HSE06 hybrid DFT run on zircon (ZrSiO4), As at the Zr position (AsZr) (remark: the host's gap may be too narrow; this method missed its lab check) finished: E(1+/1-) - E_VBM = 1.84 eV, E_CBM - E(1+/1-) = 4.60 eV
scalar-relativistic r2SCAN run on Sn + Hg system (two neutral atoms in free space), spin-polarized (unrestricted), lowest state found finished: N↑ − N↓ at 2.6 Å separation = 2
PBE0-D3(BJ)//ωB97X-D3(BJ) run on process WSCl2(g) + e⁻ → WSCl(g) + Cl⁺(g) + 2e⁻ (remark: not checked against measurements; a ground state's spin is unsure) finished: reaction threshold energy from thermochemistry at 0 K = 17.50 eV
RPBE run on adsorbed Ir cluster of size n = 5 on Ti(0001), minimum-energy configuration found, non-reacted with the surface (remark: the same calculation in r2SCAN+rVV10 missed its lab check; a larger cell may hold a lower, longer shape; the slab's magnetism may be an artefact) finished: average adatom–adatom binding energy per atom of the cluster, isolated-adatom reference (positive = attractive) = -0.11 eV, adatom detachment energy (one atom, final state an isolated adatom) = -0.11 eV, formation energy per metal atom (reference: bulk metal) = -1.03 eV, binding energy per atom relative to free atoms (positive = bound) = 7.56 eV